Calculated properties

MACE-MPA-0 (machine-learned potential) run on Si4GeSn3 (Pmm2), neutral point defect Si_Sn (next to 1 Ge, 2 Si and 1 Sn), 32-atom cell, from the pure elements finished: E_form = -0.06 eV